Formula; Symmetry; Case; Method; Formation energy [eV/atom]; experiment
TlAgHgTe2; Pmc21; -; r2SCAN+rVV10; -0.18; -
CaIn2O2; P-3m1; -; r²SCAN; -1.64; -
Al2MnSn; P42/mnm, No. 136; -; r²SCAN; 0.06; -
Co2MnW; Cmcm, No. 63; no spin; r²SCAN; 0.32; -
ordered PdSe0.5S0.5; C2/c, No. 15; -; r2SCAN+rVV10; -0.42; -
Ag4BaHf; Pmma, No. 51; -; r²SCAN; -0.15; -
GeO5SiZn; Pnnm, No. 58; -; r²SCAN; -2.09; -
NiAs-type magnesium selenide; P63/mmc, No. 194; -; r2SCAN+rVV10; -1.21; MgSe (NaCl type (B1), Fm-3m): formation enthalpy = -272 kJ/mol (298 K)
AlO5ScSi; Pnnm, No. 58; -; r²SCAN; -3.33; -
AgInPo2; I-42d; -; r2SCAN+rVV10; -0.13; -
AgF2MoO4P; P212121, No. 19; -; r2SCAN+rVV10; -2.09; -
Sc3Se4; C2/m, No. 12; -; r2SCAN+rVV10; -1.98; -
Ge5Pt4; Pmn21, No. 31; -; r²SCAN; -0.43; -
HfPd2Se6Ta; C2/m, No. 12; -; r2SCAN+rVV10; -0.85; -
Nb4O5; Cmmm, No. 65; -; r²SCAN; -2.39; -
NaO6RuSrTi; F-43m, No. 216; -; r²SCAN; -2.42; -
AlSb4Y3; P3m1, No. 156; no spin; r2SCAN+rVV10; -1.05; -
GaGe2Ti2; P4/mbm, No. 127; -; r²SCAN; -0.32; -
Ge2In; P-3, No. 147; -; r²SCAN; 0.03; -
Ga2TiS5; Cmcm; -; r2SCAN+rVV10; -1.02; -
Be3CoO; P-4m2, No. 115; -; r²SCAN; -1.01; -
AlTiSe3; P63/mmc; -; r2SCAN+rVV10; -1.09; -
ORuTi2; P21/m, No. 11; -; r²SCAN; -1.75; -
Sr2YAlO5; Pbcm; -; r2SCAN+rVV10; -3.43; -